{"formula": "titanium disilicide", "sg": "P3212, trigonal", "case": "Zn at the Si position, 1 in 18", "xc": "SOGGA", "substitution energy [eV]": 1.7}
{"formula": "indium monosulfide", "sg": "Pnnm, orthorhombic", "case": "Rh at the S position, 1 in 16", "xc": "PBEsol", "substitution energy [eV]": 2.1}
{"formula": "CdSSeZn", "sg": "Pmm2, orthorhombic", "case": "Ga at the Zn position (site 2 of 3), 1 in 6", "xc": "LDA", "remark": "doubtful: it includes the strain energy of another functional's geometry", "substitution energy [eV]": 1.3}
{"formula": "epsilon-Al8Fe5", "case": "Ti at the Fe position (12-fold site), 1 in 10", "xc": "PBEsol", "substitution energy [eV]": 0.4}
{"formula": "L12 Rh3Ta", "sg": "Pm-3m, cubic", "case": "W at the Rh position, 1 in 24", "xc": "BLYP", "remark": "doubtful: it includes the strain energy of another functional's geometry", "substitution energy [eV]": 1.0}
{"formula": "AuZnZr2", "sg": "I4/mmm, tetragonal", "case": "In at the Zn position, 1 in 8", "xc": "PET-OMAD-S (machine-learned potential)", "substitution energy [eV]": -0.2}
{"formula": "MgNTi3", "sg": "R-3m, rhombohedral", "case": "Zr at the Ti position, 1 in 21", "xc": "PET-OMAD-S (machine-learned potential)", "substitution energy [eV]": 0.1}
{"formula": "Hg2SeTe3Zn2", "sg": "P-4m2, tetragonal", "case": "vanadium at the Zn position, 1 in 8", "xc": "PBEsol", "substitution energy [eV]": 1.2}
{"formula": "FeSi-type SiTc", "case": "Pb at the Si position, 1 in 16", "xc": "r²SCAN-L", "remark": "doubtful: it includes the strain energy of another functional's geometry", "substitution energy [eV]": 3.4}
{"formula": "reidite (zirconium orthosilicate)", "case": "Br at the O position, 1 in 16", "xc": "optPBE-vdW", "remark": "doubtful: it includes the strain energy of another functional's geometry", "substitution energy [eV]": 7.6}
{"formula": "YScCS", "sg": "P63mc", "case": "N substituting for C, 1 in 8", "xc": "r²SCAN", "substitution energy [eV]": -2.5}
{"formula": "TiNb6Ga", "sg": "Amm2", "case": "Mo substituting for Ti, 1 in 4", "xc": "HSE06", "substitution energy [eV]": 0.1}
{"formula": "Cu2MnSe4Si", "sg": "I-42m, tetragonal", "case": "Sb at the Si position, 1 in 4", "xc": "r²SCAN", "substitution energy [eV]": 1.5}
{"formula": "BCo6Ti2", "sg": "Fm-3m, cubic", "case": "Pt at the Co position, 1 in 24", "xc": "r²SCAN", "remark": "doubtful", "substitution energy [eV]": -0.6}
{"formula": "MoNi4Pt", "sg": "F-43m, cubic", "case": "Cu at the Ni position, 1 in 16", "xc": "LDA", "remark": "doubtful: it includes the strain energy of another functional's geometry", "substitution energy [eV]": 0.4}
{"formula": "discandium carbide", "sg": "P-3m1, trigonal", "case": "Ca at the Sc position, 1 in 18", "xc": "optB86b-vdW", "remark": "doubtful: it includes the strain energy of another functional's geometry", "substitution energy [eV]": 1.2}